Calculated properties

Nb<sub>2</sub>TiVS<sub>6</sub>O<sub>2</sub> (space group C2/m, #12)
functional: DFT (r2SCAN)
remark: doubtful: the cell and its end members may not have kept one structure
energy of mixing from Nb2TiVO8 and Nb2TiVS8 in the Cmmm structure: 61.5 meV/atom